Computed values

InGaZnO4 in the amorphous phase, O atom (bonded to 3 Ga; 3.56 Å from the defect) at interstitial H (charge -1; as H on metal; nearest metals Zn at 1.6 Å, Zn at 1.7 Å, Ga at 2.5 Å, Ga at 2.8 Å and In at 3.5 Å) by HSE06 on r²SCAN geometries (remark: such values missed their lab check; a learned potential made the glass; usually not the lowest form at this charge; includes a lasting rearrangement of the glass) → ¹⁷O QCC (C_Q) 5.92 MHz
amorphous In-Ga-Zn-O (In:Ga:Zn = 3:1:2), O atom (bonded to 2 In and 1 Ga; 3.20 Å from the defect) at an O vacancy (charge +2; the missing O was bonded to 3 In and 1 Zn; nearest metals In at 2.4 Å, In at 2.5 Å, In at 2.6 Å, Zn at 2.8 Å and In at 3.5 Å) by r²SCAN (remark: such values missed their lab check; a learned potential made the glass) → ¹⁷O QCC (C_Q) 5.19 MHz, electric field gradient asymmetry parameter 0.51
F on O's site in amorphous In-Ga oxide (In:Ga = 1:1), at an O site originally bonded to In at 2.05 Å, In at 2.06 Å, In at 2.09 Å by HSE06 (relaxed in HSE06) (remark: a learned potential made the glass; not checked against measurements; one site in one model; the ion has left its site, so it's more like an interstitial near a neutral vacancy) → E_CBM - E(+/−) -0.53 eV
unsupported (101) nanosheet comprising 5 cationic layers of t-ZrO2 (P42/nmc), indexed on a 3.6 × 3.6 × 5.2 Å cell, with 4 × (O added as a peroxide) on each face per 45 Å² cell by one-shot HSE06 on r²SCAN+rVV10 orbitals and geometries (remark: not checked against measurements) → E_surf (mean of both faces, relative to the crystal and free O2 at 0 K) 2.10 J/m^2, total energy referenced to the bulk monoclinic (P21/c) crystal and isolated O2 molecules at T = 0 K 692.8 meV per cation, total energy of the corresponding bulk phase relative to the bulk m-phase (P21/c) 96.6 meV per cation, E_ads per O bound as peroxide (vs. bare film + O2, negative if favorable) 0.667 eV, shift in bulk-based ionization potential from the bare-slab value (averaged over both surfaces) 0.38 eV
a free-standing (101) film of 5 cation layers cut from tetragonal (P42/nmc) HfO2, indexed on a 3.6 × 3.6 × 5.2 Å cell, with 4 × (O replaced by 2 F) on each face per 45 Å² cell by PBEsol on r²SCAN+rVV10 geometries (remark: not checked against measurements; it may have no barrier to the lower form; only metastable) → E_surf (mean of both faces, relative to the crystal and free HF and H2O at 0 K) -0.83 J/m^2, E_form referenced to monoclinic P21/c bulk and free molecular HF and H2O at 0 K -98.0 meV per cation, total-energy change per oxygen atom of the bare film replaced by 2 F, with uptake of HF and release of H2O (exothermic if negative) -1.448 eV, vacuum-level difference ΔE_vac between the two sides (absolute value) 0.00 eV
CdTe (space group F-43m), cleavage on the (111) plane, cut between atomic planes 2.84 Å apart, with Cd outermost on one side and Te on the other by r²SCAN → unrelaxed separation energy at an opening displacement of 1.05 Å 0.690 J/m^2, unrelaxed separation energy at an opening displacement of 1.4 Å 0.912 J/m^2, unrelaxed separation energy at an opening displacement of 1.9 Å 1.147 J/m^2, unrelaxed separation energy at an opening displacement of 2.6 Å 1.331 J/m^2, unrelaxed separation energy at an opening displacement of 3.6 Å 1.437 J/m^2
gas-phase DEA reaction SiH3O + e⁻ → SiH3 + O⁻, parent molecule: siloxy radical by PBE0-D3(BJ)//ωB97X-D3(BJ) (remark: not checked against measurements) → thermodynamic threshold (T = 0 K) 3.11 eV
wurtzite AlN with Si on 2.08% of the cation sites and C on 2.08% of the anion sites, stress-free, one quasi-random Al47SiCN47 cell, single domain by HSE (remark: not checked against measurements) → piezoelectric stress coefficient e33 1.53 C/m2, piezoelectric stress coefficient e31 -0.60 C/m2, piezoelectric stress coefficient e15 -0.32 C/m2, effective piezoelectric stress coefficient e31,f of a clamped film -1.04 C/m2
Si2Ti (space group Fddd, #70), randomly distributed O interstitials, 6.2 per 100 lattice sites by GGA-PBEsol (remark: the interstitials may not be on their most stable site) → density of states at the Fermi level 0.33 states/(eV atom)
an isolated pair of neutral P and Sr atoms, lowest electronic state found, head-on collision, by centre-of-mass energy by scalar-relativistic ωB97M-V (remark: not checked against measurements) → minimum interatomic separation R_min in a collision at 1000 eV 0.523 Å, minimum interatomic separation R_min in a collision at 3000 eV 0.3459 Å
gaseous SiCl3(dmp)⁻, doublet, anion of: trichloro(3-dimethylaminopropyl)silane by ωB97X-D3(BJ) → highest Cl Hirshfeld spin population 0.15, Hirshfeld spin population on the 3-dimethylaminopropyl ligand 0.09
gas-phase abstraction Ru(CH2CHCHCH2)(PhEt) + CH3 → Ru(cyclo[C(CH2CH2)CHCHCHCHCH])(CH2CHCHCH2) + CH4, PhEt: ethylbenzene by PW6B95-D3(BJ)//ωB97X-D3(BJ) (remark: the same calculation in ωB97M-V missed its lab check on transition metals' reaction enthalpies) → ΔH_rxn at 298 K -20.8 kJ/mol
gaseous Sc(NH2), name: amidoscandium by ωB97M-V without VV10//ωB97X-D3(BJ) → electric dipole moment 0.03 D
bare W(110), reaction [S]* + HfCpCl3 → Cl* + [S]Hf(C5H5)Cl2* (HfCpCl3 = trichloro(cyclopentadienyl)hafnium) at a full inhibitor layer of butanethiol (bound by BuSH → C4H9* + S* + ½ H2; 2.7 per nm²), 1.48 nm² cell by r²SCAN+rVV10 (remark: not checked against measurements) → reaction energy with the products still adsorbed, referenced to the separated reactants -0.32 eV
amorphous In-Ga-Zn-O (In:Ga:Zn = 3:1:1), In atom (neighbours O at 2.11, 2.13, 2.14, 2.17 and 2.30 Å; nearest metal In at 3.19 Å; 4.36 Å from the defect) at an O vacancy (charge +1; the missing O was bonded to 2 In and 1 Ga; nearest metals In at 1.7 Å, Ga at 2.0 Å, In at 2.3 Å, In at 3.0 Å and In at 3.4 Å) by HSE06 on r²SCAN geometries (remark: a learned potential made the glass; it may ionize in a larger cell; this form is never the stable one in HSE06) → s-projected atomic spin population (PAW sphere) 0.004 electrons, p-projected spin density integrated over the atomic PAW sphere 0.002 electrons, d-orbital spin population in the atom's PAW sphere 0.001 electrons
cleavage of the W(CO)4–PH3 bond in gas-phase W(CO)4(PH3) by r²SCAN-D4//ωB97X-D3(BJ) (remark: not checked against measurements) → bond dissociation energy (BDE) at 0 K 1.62 eV